AgPdF6 (space group Cc)
functional: DFT (r2SCAN)
hole effective density of states (Nv) at 300 K: 8.3e+20 per cm³
energy separation to the next valence band of the same spin: 0.00 eV
energy distance to the opposite-spin VBM: 0.14 eV

IrSbTe (space group P2_13)
functional: DFT (r2SCAN)
average volume of iridium atoms by Bader partitioning: 21.2 Å³
average volume of antimony atoms by Bader partitioning: 21.4 Å³
average volume of tellurium atoms by Bader partitioning: 24.4 Å³